Formula & Case & Theory & Remark & C_Q (e²qQ/h) of ¹¹⁵In [MHz] \\
\hline
amorphous InGaZnO$_4$ & In atom (bonded to 5 O; 2.55 Å from the defect) at interstitial H (charge +1; as a hydroxyl; nearest metals Ga at 2.3 Å, Zn at 2.5 Å, Zn at 2.5 Å, In at 2.6 Å and Zn at 2.7 Å) & LAK on r2SCAN geometries & such values missed their lab check, which had only other elements; a learned potential made the glass & 185 \\